According to r2SCAN with HSE06 band edges, Li on Sr's site in Sr2ScTaO6 (space group P21/c) has a full width at half maximum of the emission band at 300 K for electron capture at charge 0 of 0.68 eV. At the hybrid DFT (HSE06) level, diffusion of the B_Ga-V_Ga complex in wurtzite GaN (triply negative) (remark: this method missed its lab check) shows a migration barrier in all three dimensions of 2.14 eV. According to r2SCAN+rVV10 with HSE06 band edges, Mg on Sn's site in MgHgSn2P4 (space group I-4) (site 2d at 0 0.5 0.75, in the growth that favours it most) (remark: further charges may be stable) has a ΔEf(q = -1) with the Fermi energy at the VBM of 2.64 eV and a ΔEf(q = -2) with the Fermi energy at the VBM of 3.02 eV. At the hybrid DFT (HSE06) level, interstitial Fe (Fe_i) diffusion in rhombohedral YOF (singly positive, unpaired electrons: 3) (remark: this method missed its lab check) shows a diffusion barrier in the (0 0 1) plane of 2.58 eV. At the DFT (r2SCAN) level, the orthorhombic ordered Cd0.5Zn0.5S (010) surface (space group Pmc2_1) (S termination above Zn, from the bulk band edges) shows an ionization potential (IP) of 6.44 eV. At the hybrid DFT (HSE06) level, the kotoite-type Ni3(BO3)2 (001) surface (Ni termination above 2 O, from the bulk band edges) shows an E_vac − E_CBM of 1.87 eV. At the DFT (r2SCAN) level, the tetragonal La2Au4GeSi3 (001) surface (space group P-4m2) (a half-occupied layer of Au termination above Si) shows a work function φ of 4.56 eV. According to PBE0, N on O's site next to Y on La's site in hexagonal La2O3 (space group P-3m1) has a (0/-1) CTL above the VBM of 2.76 eV. According to DFT (r2SCAN), the B_Ge–Sn_Ge center in diamond-cubic Ge (space group Fd-3m) has a lowest total energy found for defects 4.01 Å apart minus that of the nearest pair in the -1 charge state of 0.10 eV, a lowest total energy found for defects 4.71 Å apart minus that of the nearest pair in the -1 charge state of 0.15 eV and a lowest total energy found for defects 5.68 Å apart minus that of the nearest pair in the -1 charge state of 0.13 eV. At the hybrid DFT (HSE06) level, the point defect Ho_Cd in monoclinic CdPtGeO5 (space group C2/c) (remark: further charges may be stable; 4f levels left out) shows a (+1/0) CTL above the VBM of 1.88 eV and a (+1/0) CTL below the CBM of 0.48 eV. At the r2SCAN+U level, the neutral point defect V_P in monoclinic CoTi2O2(PO4)2 (space group P2_1/c) (P-rich) shows an unrelaxed formation energy E_f of 16.58 eV and a ΔM_tot of 1 μ_B. According to r2SCAN with HSE06 band edges, Na2S2O3 (space group P21/c) (remark: only lower bounds) has an n-type doping limit below the CBM of 2.23 eV. At the DFT (r2SCAN) level, the (10-11) surface of Sr5(AsO4)3F (space group P63/m) (ending in half a plane of O over Sr, O, half a plane of O and SrAsO) shows a surface energy per unit area of 0.75 J m-2. According to DFT (r2SCAN), a disordered solid solution of Cd0.733Mg0.267CN2 (space group R-3m) has a cell volume per atom of 12.6 Å^3/atom. At the DFT (r2SCAN) level, the L12 Cu3Au (110) surface (a half-occupied layer of Cu termination above CuAu) shows a Δz of surface Cu (positive away from the slab center) of -0.26 Å. According to hybrid DFT (HSE06), the (100) surface of Dy2ZrS5 (space group Pnma) (ending in half a plane of Zr2S2 over 2 S, from the bulk band edges) (remark: 4f levels left out) has an ionization potential (IP) of 5.86 eV. At the r2SCAN with HSE06 band edges level, the point defect V_Al in triclinic ordered Ga1.75Al0.25O3 (space group P-1) (growth conditions giving the lowest defect formation energy) shows a ΔEf(q = +2) with the Fermi energy at the VBM of 4.22 eV, a ΔEf(q = +1) with the Fermi energy at the VBM of 5.16 eV, a ΔEf(q = -2) with the Fermi energy at the VBM of 9.85 eV and a ΔEf(q = -3) with the Fermi energy at the VBM of 12.47 eV. According to r2SCAN+rVV10, a disordered solid solution of ZnSn(As0.75P0.25)2 (space group I-42d) has a mean Zn–As NN distance of 2.45 Å, a mean Zn–P NN distance of 2.37 Å, a mean Sn–As NN distance of 2.61 Å and a mean Sn–P NN distance of 2.54 Å. At the r2SCAN with HSE06 band edges level, the point defect Mg_In in monoclinic barium indium oxide BaIn2O4 (space group P2_1/c) (4e (0.08, 0.24, 0.19)) (remark: further charges may be stable) shows a no. of unpaired electrons for defect charge +2 of 1, a no. of unpaired electrons for defect charge 0 of 1 and a no. of unpaired electrons for defect charge -1 of 0.00. At the hybrid DFT (HSE06) level, the point defect Cl_O in ilmenite-type ZnTiO3 (remark: further charges may be stable) shows a 300 K emission peak width (FWHM) for capture of a VBM hole by the 0 charge state of 0.67 eV. At the DFT (r2SCAN) level, the neutral point defect V_Tb in hexagonal intermetallic TbRhSn (space group P-62m) (Tb-rich) shows an unrelaxed formation energy E_f of 4.24 eV and a change in net magnetisation with 4f moments omitted of 0.0 μ_B. According to hybrid DFT (HSE06), the point defect Mg_Cu in orthorhombic sodium copper zirconium sulfide NaCuZrS3 (space group Cmcm) (remark: further charges may be stable) has a (+1/0) CTL above the VBM of 1.39 eV and a (+1/0) CTL below the CBM of 0.01 eV. At the r2SCAN with HSE06 band edges level, the point defect Nb_Sn in trigonal BiSnSbO6 (space group P-31c) shows a 300 K emission peak width (FWHM) for capture of a VBM hole by the 0 charge state of 0.60 eV. According to hybrid DFT (HSE06), the point defect H_i in tetragonal MgHgSi2P4 (space group I-4) has a (+1/-1) CTL above the VBM of 1.60 eV and a (+1/-1) CTL below the CBM of 0.60 eV. At the hybrid DFT (HSE06) level, the monoclinic C12H6Li2O4 (111) surface (space group P2_1/c) (O (out of HC3O) termination above 2 H, HC3 (out of HC3O) and H, from the bulk band edges) shows an ionization potential (IP) of 6.61 eV. According to r2SCAN with HSE06 band edges, the point defect Cd_Ag in tetragonal AgCuCdSiS4 (space group I-4) has a (+1/0) CTL above the VBM of 2.08 eV and a (+1/0) CTL below the CBM of 0.03 eV. At the DFT (r2SCAN) level, orthorhombic calcium yttrium sulfide CaY2S4 (space group Pnma) shows a convex hull distance ΔE_hull of 0.0 meV per atom, a cohesive energy of the solid of 5.59 eV per atom and a theoretical density of 3.46 g/cm^3. Experimentally, it has a density of 3.48 g/cm³ (Yb3S4 type, low-temperature modification, X-ray). At the r2SCAN+rVV10 level, the orthorhombic As2Se3 (101) surface (space group Pnma) (Se termination above Se, from the bulk band edges) shows an E_vac − E_CBM of 4.81 eV. According to r2SCAN with HSE06 band edges, the point defect Al_Zn in orthorhombic ZnAlON (space group Pmc2_1) has a (+1/0) CTL above the VBM of 3.40 eV and a (+1/0) CTL below the CBM of 0.05 eV. According to DFT (r2SCAN), Si on Hf's site next to Sr on Hf's site in HfO2 (space group Pca21) (remark: the host may rearrange around Si_Hf–Sr_Hf(0)) has a metastable (0/-1) CTL above the VBM of 0.88 eV. According to r2SCAN with HSE06 band edges, the point defect N_Se in tetragonal AgCuCdSiSe4 (space group I-4) (remark: further charges may be stable) has a no. of unpaired electrons for defect charge 0 of 1 and a no. of unpaired electrons for defect charge -1 of 0.00. According to hybrid DFT (HSE06), the tetragonal ordered Hg0.25Cd0.75Te (100) surface (space group P-4m2) (HgCdTe2 termination above Cd2Te2, from the bulk band edges) has an ionization potential (IP) of 5.64 eV.